First-principles data

bare α-quartz SiO2(0001), closed by siloxane bridges, band of the antisymmetric N-C stretch of CH3 bonded to N (mixed with the rock of CH3 bonded to N; one mode per cell) at the reacting site after the step SiMe3(NMe2) → SiMe3* + NMe2*, simulation cell of 1.4 nm² / r2SCAN+rVV10 (remark: such values missed their lab check in r2SCAN+rVV10; the product may have lower forms) / harmonic wavenumber: 1190 cm-1 / ν̃_harm with H replaced by ²H: 1172 cm-1